DFT results

| Crystal | Symmetry | Theory | Result |
|---|---|---|---|
| SiH₃F | Cmc2₁, No. 36 | r2SCAN+D4 | energy of formation -0.81 eV/atom |
| LiMg₂Ag | Fm3̄m, No. 225 | PBE | net moment 0.00 μB/atom |
| BeMnAl₂O₆ | P1̄, No. 2 | r2SCAN+U | shear modulus 155 GPa; Young's modulus 380 GPa |
| LaRh₂In₃ | P6/mmm, No. 191 | r²SCAN | density 8.81 g/cm³; cohesive energy 4.23 eV/atom; states at Fermi level 0.77 per eV per atom |